RPBE-D3//r²SCAN+rVV10 run on atomic F adsorbed on fluorinated monoclinic HfO2(001), with 7.6 bridging F per nm², 0.95 adsorbates per nm² (remark: not checked against measurements; one of several forms of this termination; the surface is metastable, as it has a lower form) finished: binding energy to the surface (negative if bound) = -2.04 eV, adsorption energy with respect to 1/2 F2(g) = -1.07 eV
rev-vdW-DF2 run on Al(CH3)3F(ads) → Al(CH3)2F(ads) + CH3(ads) on Al3Ta(110) with Al termination (remark: this method puts whole depositions too far uphill) finished: reaction energy E_rxn, non-interacting separate adsorbates = -0.50 eV
r2SCAN run on non-crystalline W64B20N16, nspin = 1 (remark: not checked against measurements; a learned potential made the glass; rough, from one cell) finished: bulk modulus = 290 GPa
r2SCAN run on Al5Mo (R-3c, No. 167), Al on Mo's site paired with one Mo vacancy (remark: this method missed its lab check on diffusion in compounds; uses lower magnetic states in which it wasn't relaxed) finished: effective E_f of the defect in stoichiometric material at 300 °C = 2.08 eV